DFT results

Within r²SCAN+rVV10, a 5-atom Sb cluster supported on H-covered Ru(0001) (one full layer of H, all in fcc hollows) (without surface reaction) (remark: this method missed its lab check; a larger cell may hold a lower, longer shape) is found to have an energy of the heaped or upright form less the flat-lying form of 1.66 eV.